| compound | space group | system | functional | remark | result |
|---|---|---|---|---|---|
| CH7Ga3O | P-1 | - | r2SCAN+D3(BJ) | - | volume 14.4 Å^3/atom |
| BaNiTe2O8 | R-3 | - | PBEsol | doubtful: the gap is so narrow that the bands may be inverted | average electron effective mass 0.43 m_0 |
| C6N6O3 | P21 | under 2 GPa | MS0 | doubtful | direction-averaged hole mass mh (harmonic mean) 3.584 m_0 |
| Ti3Cu4SiGe | P-62m | - | PBEsol | - | theoretical energy gap 0.00 eV |
| C4H12Br2CuN20 | P4nc | - | r2SCAN+D3(BJ) | - | volume 10.6 Å^3/atom |
| Zr3NbAl2C2 | P3m1 | - | MACE-MPA-0 (machine-learned potential) | - | incompressibility 137 GPa |
| BaSn3S4 | Cmmm | - | r2SCAN | - | incompressibility 54 GPa |
| Cu3Ga | Fm-3m | - | r2SCAN | - | ΔEf -0.09 eV atom⁻¹ |